Calculated properties

Task: estimate the r2SCAN meta-GGA result for Li4Sc3Se8U [R-3m].
Answer: states at the Fermi level 0.087 per eV per atom

Q: What does r2SCAN meta-GGA give for Ac2O6Tc [P2_1/c]?
A: The formation energy is -2.79 eV/atom.

Task: estimate the r2SCAN+rVV10 result for Na2Sc2Se6U [C2/m].
Answer: sizes of spin moments (with spin-orbit coupling, U) 1.84 μB

Task: estimate the r2SCAN+rVV10 result for ordered Ba0.5Sr0.5S [P4/nmm].
Answer: quadrupole coupling size (Sr) 19.6 MHz and highest NQR line (Sr) 3.27 MHz

Task: estimate the r2SCAN meta-GGA result for Au5La2Pd5 [Pmmm].
Answer: unscreened plasma energy of free electrons 4.14 eV, least unscreened plasma energy over polarisations 3.90 eV, lowest plasmon 23.54 eV, plasmonic quality −ε1/ε2 at 633 nm 0.22, sunlight absorbed by an opaque piece 39 % and daylight through a 10 nm film 23 %

Q: What does r2SCAN meta-GGA give for PdPtAgBi [F-43m]?
A: The formation energy is -0.11 eV/atom.

Q: What does HSE06 hybrid DFT give for Na3LuSi2O7 [P63/m]?
A: The theoretical least direct gap is 5.71 eV and the theoretical band gap with spin-orbit coupling is 5.54 eV.

Q: What does r2SCAN+rVV10 give for C12H12Cu2O4S4 [P2_1/c]?
A: The bulk over shear modulus is 1.58, the longitudinal sound speed is 4.13 km/s, the transverse sound speed is 2.42 km/s, the mean sound speed is 2.68 km/s, the Debye temperature is 354 K and the minimum lattice thermal conductivity is 0.98 W/(m K).

Task: estimate the HSE06 hybrid DFT result for Mn2Se4Ti [Cm].
Answer: theoretical band gap 0.35 eV

Task: estimate the r2SCAN meta-GGA result for MoU2 [Fmmm].
Answer: theoretical band gap with spin-orbit coupling 0.00 eV

Task: estimate the r2SCAN+rVV10 result for Cl4KNbO [C2].
Answer: elastic constant (C11) 23.9 GPa, elastic constant (C12) 9.9 GPa, elastic constant (C13) 7.8 GPa, elastic constant (C22) 68.9 GPa, elastic constant (C23) 14.6 GPa and elastic constant (C33) 42.4 GPa

Q: What does HSE06 hybrid DFT give for AgAuK2Te2 [P-6m2]?
A: The theoretical band gap is 0.18 eV.

Q: What does r2SCAN meta-GGA give for Ga3PtRh2Sc3 [P-62m]?
A: The permittivity at 633 nm (ε1) is 3.4 and the permittivity at 633 nm (ε2) is 14.

Q: What does r2SCAN meta-GGA give for CuHfZnZr [F-43m]?
A: The colour CIELAB (L*) is 77, the colour CIELAB (a*) is -2, the colour CIELAB (b*) is 8 and the colour CIELAB (C*) is 8.

Task: estimate the r2SCAN+U result for Mn2Nb3O12V [Pc].
Answer: electrons per atom (filled shells, Mn 3d) 5.1, band centre from the valence band top (filled shells, Mn 3d) -2.34 eV, electrons per atom (filled shells, Nb 4d) 2.5, band centre from the valence band top (filled shells, Nb 4d) -4.80 eV, electrons per atom (filled shells, V 3d) 2.8 and band centre from the valence band top (filled shells, V 3d) -4.51 eV

Task: estimate the r2SCAN meta-GGA result for YCu3Zn2 [Cmmm].
Answer: width of hyperbolic range 0.00 eV and mean interband ε2 from 800 to 2500 nm 37